First-principles data

When monoclinic GeV$_{2}$S$_{5}$ (#11) is calculated with r2SCAN+rVV10, the E$_{f}$ is -0.92 eV per atom.